Calculated properties

Q: What does HSE06 on r2SCAN geometries give for an O atom (of a hydroxyl; neighbours Zn at 2.01 Å (which has 4 O), In at 2.28 Å (6 O), In at 2.30 Å (5 O); H at 0.987 Å; 0.99 Å from the defect) at interstitial H (charge +1; as a hydroxyl; nearest metals Zn at 2.4 Å, In at 2.6 Å, In at 2.7 Å, Zn at 2.9 Å and Zn at 3.0 Å) in melt-quenched amorphous InGaZnO₄ (quench rate 3 K/ps) (remark: such values missed their lab check; a learned potential made the glass)?
A: The quadrupole coupling C_Q of ¹⁷O is -4.98 MHz and the field-gradient asymmetry η is 0.30.